Calculated properties

compound & system & method & remark & ¹⁷O quadrupolar coupling constant C_Q [MHz] & η$_Q$ \\
\hline
reduced-density amorphous InGaZnO$_4$ (ρ = 4.75 g cm⁻³) & O atom (bonded to 1 In and 2 Zn; 3.54 Å from the defect) at an O vacancy holding one H (charge -1; as H on metal; the missing O was bonded to 2 In and 1 Zn; nearest metals In at 1.4 Å, In at 2.4 Å, Zn at 2.6 Å, Ga at 3.1 Å and In at 3.7 Å) & DFT (r2SCAN) & such values missed their lab check; a learned potential made the glass; metals trap two of the electrons, and in HSE06 such forms are almost never as stable as charge +1 & -4.55 & 0.74 \\